r2SCAN+U+rVV10 predicts that Cs2VO9S2 [Cc, No. 9] has a bulk modulus of 41 GPa.
r2SCAN+rVV10 predicts that NbBi3O5 [Pmn21, No. 31] has a density of 8.51 g/cm^3, an energy above the lowest-energy combination of other phases of 77 meV per atom, a crystal binding energy relative to isolated atoms of 4.93 eV atom⁻¹ and a DOS at the Fermi level of 0.10 per eV per atom.
r2SCAN meta-GGA predicts that CuMn3Ba2Sb3Te [P4/nmm, No. 129] has a density of 5.99 g/cm^3, an energy above the lowest-energy combination of other phases of 83 meV per atom and a crystal binding energy relative to isolated atoms of 3.52 eV atom⁻¹.
r2SCAN meta-GGA predicts that SnBi2S5 [C2/m, No. 12] has an average volume per atom of 24.9 Å3/atom.
r2SCAN+rVV10 gives Bi2PdLa [P21/m, No. 11] an average volume per atom of 27.1 Å3/atom.
HSE06 hybrid DFT predicts that Cs3As7 [F-43m, No. 216] has a calculated electronic band gap of 1.80 eV.
r2SCAN with independent particles and HSE06's gap, at long wavelengths gives corundum-type Nb2Mg4O9 (gap: HSE06, wavelength: 589, thickness: 500) a static refractive index in the independent-particle approximation of 1.96 and a zero-frequency birefringence at the independent-particle level of 0.067.
r2SCAN+U predicts that V2AsO6 [C2, No. 5] has an average volume per atom of 9.8 Å3/atom.